{"compound": "Mo3 Si4 Zr2", "space_group": "P21/c, #14", "system": "(010) face, 6.7-Å-thick slab", "method": "DFT-r2SCAN", "density of states within about 0.2 eV of the Fermi level [states/eV per atom]": 0.519}
{"compound": "SrZnGa2", "space_group": "Cmcm", "system": "(001) surface, 13.4 Å film", "method": "DFT-HSE06", "density of states within about 0.2 eV of the Fermi level [states/eV per atom]": 0.361}